## Mg3Hf2ZrIr3In3 (Imm2)
MACE-MPA-0+D3(BJ) (machine-learned potential) results
bulk modulus K: 163 GPa

## V2Ga (I4/mmm)
PET-OMAD-S (machine-learned potential) results
bulk modulus K: 158 GPa